Calculated properties

Ba2S6ScTa (P21/c) / r2SCAN meta-GGA / formation energy -1.97 eV per atom
AgAsO4Sr (Imma) / r2SCAN meta-GGA / electron effective mass 0.57 electron masses
InRhZn2 (I-4m2) / r2SCAN meta-GGA / wavelength (dip in reflectance) 580 nm / reflectance (dip in reflectance) 47 %
BrCl2V (P-1) / r2SCAN+U+rVV10 / nearest neighbours (V–Cl) 2.35 Å / nearest neighbours (V–Br) 2.50 Å